DFT results

| Compound | Method | Interfacial binding energy (E_b) [meV Å⁻²] | Interlayer spacing [Å] | Potential step due to the interface dipole [eV] |
|---|---|---|---|---|
| SiH/phosphorene van der Waals heterostructure | r2SCAN+rVV10 | 10.4 | 2.70 | -0.0298 |
| PtSe2/SnS2 van der Waals heterostructure | r2SCAN+rVV10 | 13.2 | 3.45 | 0.0370 |